a shorted capacitor of wurtzite Ga0.67Sc0.33N (0001) between Ni-ended NiAl(001) electrodes, 8 cation planes thick, ordered alloy with zigzag chains of the rarer cation, CsCl-type NiAl strained to fit the film, abrupt single-domain model, planes counted from the interface that the polarization points away from; r2SCAN+rVV10 (remark: not checked against measurements); density of states at the Fermi level in cation plane 1: 0.023 per eV per cation; density of states at the Fermi level in cation plane 2: 0.0033 per eV per cation; density of states at the Fermi level in cation plane 3: 0.00042 per eV per cation; density of states at the Fermi level in cation plane 4: 9.5e-05 per eV per cation; density of states at the Fermi level in cation plane 5: 0.00029 per eV per cation; density of states at the Fermi level in cation plane 6: 0.0019 per eV per cation
a shorted capacitor of polar (Pca21) HfO2 (111) between Ru(0001) electrodes, 6 cation planes thick, hcp Ru strained to fit the film, abrupt single-domain model, polarization counted from cubic fluorite, with 1/2 O added and 1/2 H added for each outermost cation at its top interface, polarized away from the top interface, planes counted from the interface that the polarization points away from; r2SCAN+rVV10 (remark: not checked against measurements); density of states at the Fermi level in cation plane 1: 0.016 per eV per cation; density of states at the Fermi level in cation plane 2: 0.00077 per eV per cation; density of states at the Fermi level in cation plane 3: 5.9e-05 per eV per cation; density of states at the Fermi level in cation plane 4: 0.00029 per eV per cation; density of states at the Fermi level in cation plane 5: 0.0053 per eV per cation; density of states at the Fermi level in cation plane 6: 0.12 per eV per cation
shorted MFM stack of TiC(110)/o-Hf<sub>0.5</sub>Zr<sub>0.5</sub>O<sub>2</sub>(001) (Pca21)/TiC(110), 8 cation planes thick, ordered alloy, rock-salt TiC strained to fit the film, single domain, polarization counted from cubic fluorite, planes counted from the interface that the polarization points away from; r2SCAN+rVV10 (remark: not checked against measurements; an electrode reconstructed; an interface reacted); density of states at the Fermi level in cation plane 1: 0.026 per eV per cation; density of states at the Fermi level in cation plane 2: 0.0013 per eV per cation; density of states at the Fermi level in cation plane 3: 0.00010 per eV per cation; density of states at the Fermi level in cation plane 4: 1.3e-05 per eV per cation; density of states at the Fermi level in cation plane 5: 4.5e-05 per eV per cation; density of states at the Fermi level in cation plane 6: 0.00071 per eV per cation
w-GaN(0001) capacitor (V(110) electrodes, shorted, V = 0), 8 cation planes thick, bcc V strained to fit the film, single domain, planes counted from the interface that the polarization points away from; r2SCAN+rVV10 (remark: not checked against measurements; an interface reacted); density of states at the Fermi level in cation plane 1: 0.075 per eV per cation; density of states at the Fermi level in cation plane 2: 0.0053 per eV per cation; density of states at the Fermi level in cation plane 3: 0.00081 per eV per cation; density of states at the Fermi level in cation plane 4: 0.00030 per eV per cation; density of states at the Fermi level in cation plane 5: 0.00088 per eV per cation; density of states at the Fermi level in cation plane 6: 0.0065 per eV per cation
a shorted capacitor of wurtzite AlN (0001) between Pd(001) electrodes, 8 cation planes thick, fcc Pd strained to fit the film, abrupt single-domain model, planes counted from the interface that the polarization points away from; r2SCAN+rVV10 (remark: not checked against measurements); density of states at the Fermi level in cation plane 1: 0.0082 per eV per cation; density of states at the Fermi level in cation plane 2: 0.0020 per eV per cation; density of states at the Fermi level in cation plane 3: 0.00021 per eV per cation; density of states at the Fermi level in cation plane 4: 2.8e-05 per eV per cation; density of states at the Fermi level in cation plane 5: 6e-05 per eV per cation; density of states at the Fermi level in cation plane 6: 0.00061 per eV per cation
tetragonal PbZr<sub>0.5</sub>Ti<sub>0.5</sub>O<sub>3</sub>(001) thin film (space group P4mm) with rhodium (001) top and bottom electrodes shorted together, 17 cation planes thick, ending in PbO, ordered alloy, fcc Rh strained to fit the film, single domain, planes counted from the interface that the polarization points away from; r2SCAN+rVV10 (remark: not checked against measurements; the electrode is strained by up to 6.0%; an interface reacted); density of states at the Fermi level in cation plane 1: 0.12 per eV per cation; density of states at the Fermi level in cation plane 2: 0.028 per eV per cation; density of states at the Fermi level in cation plane 3: 0.0034 per eV per cation; density of states at the Fermi level in cation plane 4: 0.00063 per eV per cation; density of states at the Fermi level in cation plane 5: 0.00011 per eV per cation; density of states at the Fermi level in cation plane 6: 1.6e-05 per eV per cation
w-Al<sub>0.67</sub>Sc<sub>0.33</sub>N(0001) capacitor (Pt(111) electrodes, shorted, V = 0), 8 cation planes thick, ordered alloy with zigzag chains of the rarer cation, fcc Pt strained to fit the film, abrupt single-domain model, polarized from bottom to top, with one added H atom in the layer of cation plane 7 from the bottom, one per 55 Å², neutral cell, planes counted from the interface that the polarization points away from; r2SCAN+rVV10 (remark: not checked against measurements); density of states at the Fermi level in cation plane 1: 0.020 per eV per cation; density of states at the Fermi level in cation plane 2: 0.0027 per eV per cation; density of states at the Fermi level in cation plane 3: 0.00033 per eV per cation; density of states at the Fermi level in cation plane 4: 7.3e-05 per eV per cation; density of states at the Fermi level in cation plane 5: 0.00016 per eV per cation; density of states at the Fermi level in cation plane 6: 0.00034 per eV per cation
shorted metal-ferroelectric-metal structure of Pca2_1 Hf<sub>0.5</sub>Zr<sub>0.5</sub>O<sub>2</sub>(111) with Ru(0001) as top and bottom electrodes, 6 cation planes thick, ordered alloy, hcp Ru strained to fit the film, abrupt single-domain model, polarization counted from cubic fluorite, polarized from bottom to top, with one O vacancy just under cation plane 6 from the bottom (by its place in the cubic fluorite), on a site that is fourfold in the bulk, one per 45 Å², neutral cell, planes counted from the interface that the polarization points away from; r2SCAN+rVV10 (remark: not checked against measurements; the vacancy moved to another sort of site, and these values are for that one); density of states at the Fermi level in cation plane 1: 0.094 per eV per cation; density of states at the Fermi level in cation plane 2: 0.0055 per eV per cation; density of states at the Fermi level in cation plane 3: 0.00026 per eV per cation; density of states at the Fermi level in cation plane 4: 0.00047 per eV per cation; density of states at the Fermi level in cation plane 5: 0.0092 per eV per cation; density of states at the Fermi level in cation plane 6: 0.19 per eV per cation
shorted thin-film capacitor of wurtzite-structured Ga<sub>0.67</sub>Sc<sub>0.33</sub>N(0001) with Si-terminated NiSi<sub>2</sub>(111) as top and bottom electrodes, 8 cation planes thick, ordered alloy with zigzag chains of the rarer cation, fluorite-type NiSi2 strained to fit the film, abrupt single-domain model, planes counted from the interface that the polarization points away from; r2SCAN+rVV10 (remark: not checked against measurements); density of states at the Fermi level in cation plane 1: 0.0086 per eV per cation; density of states at the Fermi level in cation plane 2: 0.0014 per eV per cation; density of states at the Fermi level in cation plane 3: 0.00017 per eV per cation; density of states at the Fermi level in cation plane 4: 5.2e-05 per eV per cation; density of states at the Fermi level in cation plane 5: 0.00017 per eV per cation; density of states at the Fermi level in cation plane 6: 0.0011 per eV per cation
shorted metal-ferroelectric-metal structure of Pca2_1 Hf<sub>0.5</sub>Zr<sub>0.5</sub>O<sub>2</sub>(001) with Mo(110) as top and bottom electrodes, 8 cation planes thick, ordered alloy, bcc Mo strained to fit the film, abrupt single-domain model, polarization counted from cubic fluorite, with Hf in place of all the outermost cations at its top interface, polarized away from the top interface, planes counted from the interface that the polarization points away from; r2SCAN+rVV10 (remark: not checked against measurements); density of states at the Fermi level in cation plane 1: 0.089 per eV per cation; density of states at the Fermi level in cation plane 2: 0.0048 per eV per cation; density of states at the Fermi level in cation plane 3: 0.00025 per eV per cation; density of states at the Fermi level in cation plane 4: 2e-05 per eV per cation; density of states at the Fermi level in cation plane 5: 4.1e-05 per eV per cation; density of states at the Fermi level in cation plane 6: 0.00058 per eV per cation
a shorted capacitor of wurtzite Al0.67Sc0.33N (0001) between Ti-ended TiN(111) electrodes, 8 cation planes thick, ordered alloy with zigzag chains of the rarer cation, rock-salt TiN strained to fit the film, abrupt single-domain model, polarized from bottom to top, with one added N atom in the layer of cation plane 2 from the bottom, one per 55 Å², neutral cell, planes counted from the interface that the polarization points away from; r2SCAN+rVV10 (remark: not checked against measurements; the electrode is strained by up to 5.6%); density of states at the Fermi level in cation plane 1: 0.079 per eV per cation; density of states at the Fermi level in cation plane 2: 0.0045 per eV per cation; density of states at the Fermi level in cation plane 3: 0.00068 per eV per cation; density of states at the Fermi level in cation plane 4: 8.9e-05 per eV per cation; density of states at the Fermi level in cation plane 5: 0.00021 per eV per cation; density of states at the Fermi level in cation plane 6: 0.00099 per eV per cation